Computed values

Task: estimate the PET-OMat-S (machine-learned potential) result for ordered PbTe$_{0.5}$S$_{0.5}$ (space group Pmmm).
Answer: formation enthalpy -0.45 eV/atom